- Mn<sub>5</sub>CuAu<sub>3</sub> (Amm2, No. 38): DFT-r2SCAN net moment 0.00 μB per atom
- Bi<sub>2</sub>AcO<sub>4</sub>Br (P4/mmm, No. 123): r2SCAN+rVV10 density 8.68 g/cm³, energy above competing phases -43 meV/atom, cohesive energy 4.87 eV/atom